DFT results

| formula | space group | case | functional | remark | formation energy [eV] |
|---|---|---|---|---|---|
| LaNiRuGe2 | I-4m2 | neutral Ru-on-Ge antisite, 25-atom cell, from the pure elements | vdW-DF2 | doubtful: it includes the strain energy of another functional's geometry | 0.88 |
| SrYPb6 | Fm-3m | neutral Sr-on-Y antisite, 32-atom cell, from the pure elements | LAK | doubtful: it includes the strain energy of another functional's geometry | -0.37 |
| Pd6AuCu2Sn3 | Pmmm, #47 | neutral copper-site vacancy (VCu), 24-atom cell, chemical potentials of the pure elements | r2SCAN+D3(BJ)-ATM | - | 0.41 |
| SrNiTeO6 | P312, #149 | neutral strontium interstitial (Sr(i)), 27-atom cell, chemical potentials of the pure elements | PBEsol | - | -2.27 |
| SrB2PbO6 | R-3, #148 | neutral strontium-site vacancy (VSr), 40-atom cell, chemical potentials of the pure elements | MACE-MPA-0 (machine-learned potential) | - | 9.37 |
| W2Mo2S5Te3 | Pm | neutral W-on-Mo antisite (next to 4 S and 2 Te), 24-atom cell, from the pure elements | LDA | doubtful: it includes the strain energy of another functional's geometry | 0.35 |
| CaRhGeSi2 | I4mm, #107 | neutral calcium-site vacancy (VCa), 25-atom cell, chemical potentials of the pure elements | rMS-RPBEl | doubtful: it includes the strain energy of another functional's geometry | 3.29 |
| Yb2SnGe2 | P4/mbm, #127 | neutral germanium-on-tin antisite (GeSn), 30-atom cell, chemical potentials of the pure elements | r2SCAN | - | 0.32 |
| Mg6Ir | Cmcm, #63 | neutral iridium-on-magnesium antisite (IrMg) (next to 2 Ir and 7 Mg), supercell of 42 atoms, under iridium-rich conditions | LDA | doubtful: it includes the strain energy of another functional's geometry | 0.81 |
| AlB2-type NbB2 | P6/mmm | neutral B vacancy, 24-atom cell, Nb-rich | PBEsol | - | -0.66 |
| ZrTi3Se8 | - | neutral titanium-site vacancy (VTi) in a sheet, 36-atom cell, chemical potentials of the pure elements | r2SCAN+rVV10 | doubtful: it includes the strain energy of another functional's geometry | 6.46 |
| Pd6SnSb2 | P-62m | neutral Sb-on-Pd antisite (12-fold site), 27-atom cell, from the pure elements | r2SCAN | doubtful | 2.88 |
| Zr10AlSnSb4 | C2 | neutral Sb interstitial, 32-atom cell, from the pure elements | HSE06 | doubtful: it includes the strain energy of another functional's geometry | 2.94 |
| WAlN2 | P3m1, #156 | neutral nitrogen interstitial (N(i)), 32-atom cell, chemical potentials of the pure elements | MS-PBEl | doubtful: it includes the strain energy of another functional's geometry | 1.62 |
| MgY2Rh | P4/mmm | neutral He interstitial, 32-atom cell, from the pure elements | SevenNet-0 (machine-learned potential) | - | -1.59 |
| Bi3Te2Se | P-3m1, #164 | neutral selenium-site vacancy (VSe), 36-atom cell, chemical potentials of the pure elements | LDA | doubtful: it includes the strain energy of another functional's geometry | 2.19 |
| Ca4InSb | P4/mmm | neutral In vacancy, 24-atom cell, from the pure elements | LDA | - | 2.45 |
| ScNi2P2 | I4/mmm, #139 | neutral nickel-on-scandium antisite (NiSc), 25-atom cell, chemical potentials of the pure elements | PBEsol | - | 3.55 |
| ZrTaC2 | C2/m, #12 | neutral zirconium-site vacancy (VZr), 32-atom cell, chemical potentials of the pure elements | r2SCAN | doubtful: it includes the strain energy of another functional's geometry | 6.05 |
| In4NAs3 | P2_1, #4 | neutral indium-site vacancy (VIn) (site 4 of 4), 32-atom cell, chemical potentials of the pure elements | HSE06 | doubtful: it includes the strain energy of another functional's geometry | 1.71 |
| Zr5RuSb3 | P6_3/mcm, #193 | neutral ruthenium-on-zirconium antisite (RuZr) (7-fold site), 36-atom cell, chemical potentials of the pure elements | r2SCAN+SOC | doubtful: it includes the strain energy of another functional's geometry | 1.36 |
| Ti4AuC2Sb | P-6m2 | neutral Au vacancy, 32-atom cell, from the pure elements | PBEsol | - | 1.85 |
| NiTeS2 | R-3m, #166 | neutral tellurium-site vacancy (VTe), 28-atom cell, chemical potentials of the pure elements | LDA | doubtful: it includes the strain energy of another functional's geometry | 0.02 |
| Pt5SSe8Te | P3m1 | neutral Pt vacancy (site 5 of 5), 45-atom cell, from the pure elements | MACE-MPA-0 (machine-learned potential) | doubtful: it includes the strain energy of another functional's geometry | 1.46 |